GaCl₂(AsH₃) + Cl⁻ channel of DEA to gaseous GaCl₃(AsH₃)
functional: CCSD(T)//ωB97X-D3(BJ)
remark: not checked against measurements
thermodynamic threshold (T = 0 K): 0.83 eV

reaction Sc(Me-amd)3* + H* → Sc(Me-amd)2* + HMe-amd* on Al/Sc-terminated Al3Sc(111), HMe-amd: N,N'-dimethylacetamidine, Me-amd: N,N'-dimethylacetamidinate
functional: harmonic transition-state theory on r2SCAN+rVV10//rev-vdW-DF2
remark: the same calculation in rev-vdW-DF2 missed its lab check on barriers; the saddle is only one stage's, and another may be higher; DFT didn't follow the whole path
200 °C forward rate constant per site at unit coverages, log10(k/s⁻¹): -0.9
300 °C forward rate constant per site at unit coverages, log10(k/s⁻¹): 1.6
400 °C forward rate constant per site at unit coverages, log10(k/s⁻¹): 3.4
base-10 logarithm of the per-site reverse rate constant in s⁻¹ at 300 °C and unit coverages: 4.5

low quartz (silicon(IV) oxide), C-for-Si substitution complexed with a Ge-for-Si substitution, charge -1, spin 1/2, about C1 symmetry, nucleus: O with 1 Si at 1.60 Å and 1 Ge at 1.90 Å, 1.9 Å from the atom with the most spin
functional: DFT-HSE06
remark: this charge is never the stable one
¹⁷O Fermi contact term: -115 MHz
uniaxial hyperfine constant b of the oxygen-17 nucleus (A∥ = a + 2b): -30.3 MHz
spin-up minus spin-down electron count in the atom's Voronoi cell: 0.181 electrons
integrated s spin density inside the atomic PAW sphere: 0.014 electrons
integrated p spin density inside the atomic PAW sphere: 0.145 electrons

Ge(100)-2×1 with the dangling bond of every dimer atom saturated by one H, etch step (*Ge)2GeF2 + HF(g) → (*Ge)GeF3 + *GeH (HF breaking the Ge-Ge back bond; once the site has reacted with 1 HF), 1.28 nm² cell
functional: RPBE//r2SCAN+rVV10
remark: r2SCAN+rVV10 missed its lab check on barriers
activation barrier relative to the adsorbed reactants: 1.82 eV
transition-state energy relative to the separated reactants: 1.68 eV
reverse barrier: 1.39 eV

gaseous Si(nBu)F3, name: butyltrifluorosilane
functional: ωB97M-V//ωB97X-D3(BJ)
C 2p AO contribution to the ionized MO (vertical ionization): 73 %
H 1s AO contribution to the ionized MO (vertical ionization): 11 %
F 2p AO contribution to the ionized MO (vertical ionization): 7 %
hole-orbital RMS radius (vertical ionisation): 2.1 Å

gas-phase abstraction reaction of SiH₃N(CH₃)₂ with CH₃ to give SiH₂N(CH₃)₂ and CH₄
functional: CCSD(T)//ωB97X-D3(BJ)
ΔrH(298 K): -63.0 kJ/mol

freestanding ZrO₂ membrane with (110) faces and 4 cation layers, derived from the centrosymmetric Pbcn polymorph, indexed on a 5.0 × 5.6 × 5.2 Å cell, bare
functional: HSE06 on r2SCAN+rVV10 geometries
remark: not checked against measurements; the Pbcn crystal isn't quite a minimum; it may have no barrier to the lower form; only metastable
surface energy per unit area (mean of both faces): 1.43 J m⁻²
total energy relative to the bulk m-phase (P21/c): 548.2 meV per cation
unsigned vacuum potential jump ΔV_vac between opposite faces: 0.00 eV

amorphous InGaZnO4, O atom (bonded to 3 In and 1 Ga; 2.92 Å from the defect) at an O vacancy (charge +2; the missing O was bonded to 2 Ga and 1 Zn; nearest metals Ga at 2.3 Å, Zn at 2.6 Å, Ga at 3.0 Å, Ga at 3.4 Å and Zn at 3.4 Å)
functional: DFT-r2SCAN
remark: not checked against measurements; a learned potential made the glass; without the cell's charged background, about 0.2 eV higher per unit of positive charge; with the core hole its sign may differ
O 1s XPS binding energy shift (initial-state approximation) referenced to the mean of all O sites in the defect-free film: 0.17 eV
initial-state O 1s core-level shift (CLS) from the same atom's binding energy in the pristine structure: 0.25 eV

clean Ir(111) surface, N atom (bonded to 2 C and Zr, and to Ir of the surface; one of 2 alike) of intact adsorbed Zr(NMe2)4, coverage 0.98 per nm²
functional: PBEsol ΔSCF on r2SCAN+rVV10 geometries
remark: not checked against measurements
N 1s XPS chemical shift vs. N bonded to 2 C and Zr in gas-phase Zr[N(CH3)2]4 (adsorbate-free surface work function added): 0.78 eV

TiN(100) (bare) versus OH-terminated a-SiO₂ at 4.1 per nm², initial uptake of MoOCl4 after the inhibitor butanal (100 Pa; a layer with a one-molecule gap in each cell wherever it stays), precursor at 10 Pa
functional: transition-state theory on r2SCAN+rVV10 (no better than guessing on published processes)
remark: this method missed its lab check on sticking probabilities; first steps on ideal surfaces, not a film's selectivity; one patch of a glass that a learned potential made; the slab has a lower form; this approach missed its lab check on selectivity; uptake on TiN(100) is rough
lg of the uptake rate on TiN(100) relative to that on SiO₂, at 250 °C: 1.2
lg of the uptake rate on TiN(100) relative to that on SiO₂, at 400 °C: 1.8
lg of the uptake rate on TiN(100) relative to that on SiO₂, at 550 °C: 1.8

a-Ga₂O₃ containing one V_O, 180-atom sample no. 8
functional: DD-PBE0 + transition-state theory with r2SCAN prefactors
remark: a learned potential made the glass; not checked against measurements
activation energy Ea for diffusion of the defect with charge +2 between 100 and 400 °C: 1.39 eV
log10 of the diffusion pre-exponential factor D0 in cm²/s, charge state +2, 100 to 400 °C: -1.9

O vacancy near the interface of monoclinic-phase HfO₂(001) on an amorphous SiO₂ layer, 5.9 Å into the monoclinic HfO2 from interface 1, at a site bonded to 3 Hf
functional: DFT-HSE06
remark: one site in one model; shallow levels aren't counted
stable charge state with the Fermi level at the VBM of monoclinic HfO₂: 2 e
q_stable (EF at CBM of m-HfO₂): -2 e

SiF₂I₂ adsorbed on Si-terminated MnP-type RhSi(011) (axes b < a < c)
functional: optB88-vdW//rev-vdW-DF2
remark: the same calculation in rev-vdW-DF2 missed its lab check on binding energies
harmonic-oscillator adsorption free energy at 10 Pa, 200 °C: 0.54 eV
harmonic-oscillator adsorption free energy at 10 Pa, 300 °C: 0.79 eV
harmonic-oscillator adsorption free energy at 10 Pa, 400 °C: 1.05 eV

monoclinic hafnium dioxide (#14), Ta interstitial, net spin 0 μB at charge +5 and 1 μB at charge +4
functional: DFT-r2SCAN
remark: the same atoms are lower as another defect; an unsure charge correction; from an extrapolated curve; such barriers missed their lab check, and real ones can be far lower
classical activation energy for electron capture at charge +5, from the CC diagram: 1.45 eV

SiH3(NEt2) adsorbed on Si(100)-(2×1), with one OH and one H on each dimer, and every OH on the same side of the row, coverage 0.85 per nm², intact
functional: rev-vdW-DF2//r2SCAN+rVV10
remark: not checked against measurements
adsorption energy, defined as E(adsorbate/surface) − E(surface) − E(free adsorbate): -0.67 eV

(010) surface of NiSi (indexed in Pnma with b as the shortest axis), initially clean, following adsorption of 10.6 fluorine atoms per nm², 1.13 nm² cell
functional: r2SCAN+rVV10
remark: a rebuilt layer, which a real surface needn't reach; the starting surface has a lower form
N_broken (back bonds, per cell): 12

the reaction cyclo[CH2CH2CH2CH2CH2]* → cyclo[CH2CH2CH2CH2CH]* + H* on N-terminated ε-TaN(10-11)
functional: RPBE//rev-vdW-DF2
activation energy (Ea) relative to the adsorbed reactant state: 0.57 eV
ETS − E(gas-phase reactant): 0.62 eV

the gas-phase dissociative electron attachment e⁻ + AlFCl → AlCl + F⁻
functional: CCSD(T)//ωB97X-D3(BJ)
remark: not checked against measurements
thermodynamic threshold (T = 0 K): 1.29 eV

Rh(cyclo[C(CHCH3)CHCHCHCH]) adsorbed on Rh(111) precovered with 4.0 N per nm², 1.01 nm² cell
functional: r2SCAN+rVV10//rev-vdW-DF2
remark: the same calculation in rev-vdW-DF2 missed its lab check on clean surfaces; the slab's lower magnetic state isn't used; it binds differently on the clean surface
change in adsorption energy relative to the clean surface (positive = weaker binding): 0.27 eV

silicon carbodiimide nitride (Si₂CN₄) (#41), F interstitial
functional: r2SCAN with HSE06 band edges
remark: a lower state may be missing; the guest may have taken a host atom's site; such peaks were too low in GaN
emission peak energy for radiative electron capture in charge state 0: 2.86 eV

Mo(N(CH3)2)4 adsorbed on Mo(321)
functional: rev-vdW-DF2
remark: some starts fell apart, so it may be short-lived
shortest Mo_ads–Mo_surf distance: 2.52 Å
nearest surface Mo distance from adsorbate N: 2.15 Å
nearest surface Mo distance from adsorbate C: 2.66 Å
maximum Mo-N bond length within the adsorbate: 2.26 Å
maximum C-N bond length within the adsorbate: 1.48 Å
d_Mo–C of the adsorbed species: 2.68 Å

amorphous TiO2 with 4.1 OH per nm², reaction O-H* + HfCp(OMe)3 → O-Hf(C5H5)(OMe)2* + MeOH (HfCp(OMe)3 = (cyclopentadienyl)trimethoxohafnium), 1.46 nm² cell, gas at 10 Pa
functional: transition-state theory on optB88-vdW//r2SCAN+rVV10
remark: not checked against measurements; one patch of a glass that a learned potential made; with estimated vibrations
EA (Arrhenius) for volatile product desorption at 250 °C: 1.24 eV
log10 k_des (k_des in s⁻¹) for the gaseous product at 250 °C: 6.5

CHNH₂* → CNH₂* + H* on Ni(111)
functional: r2SCAN+rVV10//rev-vdW-DF2
remark: the same calculation in rev-vdW-DF2 missed its lab check
activation energy (Ea) relative to the adsorbed reactant state: 0.25 eV

gas-phase dissociative ionization e⁻ + ZnMe(SiMe3) → ZnMe + SiMe3⁺ + 2 e⁻
functional: PBE0-D3(BJ)//ωB97X-D3(BJ)
remark: not checked against measurements
thermodynamic threshold (T = 0 K): 9.02 eV

gaseous RhClBr2, name: dibromochlororhodium
functional: CCSD(T)//ωB97X-D3(BJ)
remark: not checked against measurements; a ground state's spin is unsure; not a one-electron transition, so may not be a spectrum's first strong band
first VDE of the corresponding monoanion: 4.60 eV

4H-SiC (P63mc) with N on 2.08% of the Si sites (1.0×10²¹ cm⁻³), periodic array of neutral dopants, site beside 4 C (hexagonal), at the undoped r2SCAN lattice, site symmetry 3m, no spin-orbit coupling
functional: HSE06 on r2SCAN geometries
remark: not checked against measurements; another form is close in energy, and other methods may prefer it
conduction band velocity renormalization v/v_undoped at the nominal Fermi level for one electron per dopant (corrected for Brillouin-zone folding): 0.97
spectral weight retained by the unfolded CB at the energy that one electron per dopant would fill it to: 94 %
relative N weight in conduction-band states at the one-electron-per-dopant filling level: 2.9 %
replaced-atom character of the undoped conduction band at the energy corresponding to a filling of one electron per dopant: 1.5 %

a single Cu adatom at an A step (with a square microfacet), with Bi in every second site of its edge, of Cu(111)
functional: r2SCAN+rVV10
remark: the adatom is metastable, as it's lower once it enters or rearranges the surface; the added element's arrangement is assumed
nearest-neighbour distance to Cu at the foot of the step: 2.37 Å
QTAIM charge at the foot of the step: 0.02 e
absolute Hirshfeld spin magnetic moment at the base of the step: 0.00 Bohr magnetons

4-atom Mo cluster on TiN(111) terminated by a complete NH layer at the positions of the next N layer, lowest heaped or upright form
functional: r2SCAN+rVV10
remark: an idealized termination
smallest Mo-Mo separation within the cluster: 2.41 Å
shortest interatomic distance to N in the surface: 2.03 Å
cluster charge by Bader (QTAIM) partitioning: 2.35 e
total Hirshfeld spin moment of the cluster: 0.0 Bohr magnetons
cluster adhesion energy referenced to the unrelaxed gas-phase cluster in its supported shape (positive means bound): 7.96 eV

clean Ru(0001) surface, reaction Ta(NtBu)(NMe2)3 → Ta(NtBu)(NMe2)2* + NMe2* (Ta(NtBu)(NMe2)3 = (tert-butylimido)tris(dimethylamido)tantalum) at a full inhibitor layer of aniline (bound by aniline → C6H6N* + ½ H2; 1.9 per nm²), 1.57 nm² cell
functional: rev-vdW-DF2//r2SCAN+rVV10
remark: not checked against measurements
reaction energy to the adsorbed products, relative to the separated reactants: -0.64 eV

gas-phase reaction HCHO → CO + H2
functional: optB88-vdW//PBE0-D3(BJ)
remark: not checked against measurements
ΔrH(298 K): 12.4 kJ/mol

Al₀.₆₇Sc₀.₃₃N (wurtzite), In content 4.17% of cation sites, stress-free, one quasi-random Al30Sc16In2N48 cell, lowest unconstrained path found for polarization reversal in 48 formula units
functional: r2SCAN+rVV10
saddle-point volume per cation site: 23.65 Å^3
saddle-point c/a ratio: 1.520
computed bandgap (at the transition state): 3.30 eV

GeCl₃I → GeCl₃ + I (gas phase)
functional: ωB97M-V//ωB97X-D3(BJ)
remark: not checked against measurements
bond dissociation energy (BDE) at 0 K: 2.42 eV